DFT results

SnGe2Si3N8 (space group #6); SevenNet-0 (machine-learned potential); min. optical phonon freq. at Γ (imag. as negative): 87.54 cm^-1
Th2SbPTe2 (space group P-4m2); SevenNet-0 (machine-learned potential); min. optical phonon freq. at Γ (imag. as negative): -95.60 cm^-1
AgBP2S6, sheet, +1.5% biaxial strain in its plane; MACE-MPA-0 (machine-learned potential); min. optical phonon freq. at Γ (imag. as negative): 20.61 cm^-1
PbSi7C8 (space group #156); GFN1-xTB (tight binding); min. optical phonon freq. at Γ (imag. as negative): 59.46 cm^-1
Cd2AsBr (space group #160); PBE+D3(BJ); min. optical phonon freq. at Γ (imag. as negative): 29.27 cm^-1
AlGa3P4 (space group P-43m), -3% biaxial strain in the (001) plane; PET-OMAD-S (machine-learned potential); min. optical phonon freq. at Γ (imag. as negative): 80.69 cm^-1
intermetallic CoPtAl6 (space group #187); PET-OMat-S (machine-learned potential); min. optical phonon freq. at Γ (imag. as negative): -74.33 cm^-1
B1 BaS, +1% uniaxial deformation along [001]; DFT-PBE; min. optical phonon freq. at Γ (imag. as negative): 124.2 cm^-1; direction-averaged optical dielectric constant: 4.791 [measured: unstrained BaS (rock-salt, Fm-3m): electronic permittivity 4.5]
SnPBr (space group #156), 0.5 GPa; r2SCAN+rVV10; min. optical phonon freq. at Γ (imag. as negative): 16.38 cm^-1
intermetallic AgMg (space group #166); DFT-PBEsol; min. optical phonon freq. at Γ (imag. as negative): 121.5 cm^-1
Li3Ag (space group Fm-3m); DFT-PBEsol; min. optical phonon freq. at Γ (imag. as negative): 172.8 cm^-1
chromium tin oxide CrSnO3 (space group #146); PET-OMat-S (machine-learned potential) (remark: not the ground state); min. optical phonon freq. at Γ (imag. as negative): 97.77 cm^-1